Formula & Symmetry & System & Functional & Remark & Surface energy σ [J m-2] \\
\hline
LaTeSe2O (100) & No. 129 & 6.2 Å thick & SevenNet-0 (machine-learned potential) & - & 0.35 \\
Pt7Au2 & P-31m & (10-10) surface, 8.4 Å film & TM & doubtful: it includes the strain energy of another functional's geometry & 2.22 \\
Mg2Ag2In (100) & No. 127 & 3.8 Å thick & HISS & doubtful: it includes the strain energy of another functional's geometry & 0.82 \\
UCuSb2 (101) & No. 129 & 3.9 Å thick & DFT (r2SCAN) & doubtful: the cell isn't fully relaxed & 0.81 \\
Au2CuSn4 (001) & No. 12 & 17.6 Å thick & DFT (r2SCAN) & - & 0.57 \\
NaCl-type DyS (110) & - & 3.9 Å thick & DFT (r2SCAN) & not the ground state & 1.04 \\
Ti4VIr3 (100) & No. 139 & 4.3 Å thick & DFT (r2SCAN) & - & 2.12 \\
Zn2GeTe4 & I-42m & (101) surface, 5.3 Å film & r2SCAN+SOC & doubtful: it includes the strain energy of another functional's geometry & 0.23 \\
NaAlSe2 (100) & No. 140 & 3.8 Å thick & HISS & doubtful: it includes the strain energy of another functional's geometry & 0.17 \\
Ag5Al2 (110) & No. 139 & 6.5 Å thick & hybrid DFT (HSE06) & doubtful: it includes the strain energy of another functional's geometry & 0.91 \\
CaAg2GaS4 (100) & No. 121 & 10.2 Å thick & MACE-MPA-0 (machine-learned potential) & - & 0.26 \\
Sr3In4Ge2 (110) & No. 12 & 12.9 Å thick & DFT (PBEsol) & - & 0.72 \\